Computed values

## gas-phase reaction Hf(iPr)4 → HfH(iPr)3 + propene
transition-state theory on CCSD(T)//PBE0-D3(BJ) results
remark: not checked against measurements; the saddle lies below the separated products
log10 of the high-pressure-limit rate constant in s⁻¹ at 200 °C: -0.1
log10 of the high-pressure-limit rate constant in s⁻¹ at 300 °C: 2.1
log10 of the high-pressure-limit rate constant in s⁻¹ at 400 °C: 3.7